Computed values

We ran DD-PBE0 on HSE06 geometries on the Zn–Zn complex ($\mathrm{Zn_{Si}}$–$\mathrm{Zn_{Si}}$) in c-Si (charge 0, spin 1, about D3d symmetry, nucleus: Si with 3 Si at 2.34 to 2.36 Å and 1 Zn at 2.38 Å, with the most spin, mean of 6 alike) (remark: the ground state is unsure; probably depends on the cell's size; the isotropic part lacks core polarization) and found that its isotropic ²⁹Si hyperfine coupling a is -13.8 MHz and its axial ²⁹Si hyperfine coupling b (A∥ = a + 2b) is -6.86 MHz.